Calculated properties

formula  space group  functional  remark  enthalpy of mixing ΔH_mix from the C2/m end members Hf2ZrSnSe8 and Hf2ZrSnS8 [meV atom⁻¹]
monoclinic Hf2ZrSnSe2S6  Cm  SOGGA  doubtful: it includes the strain energy of another functional's geometry  1.908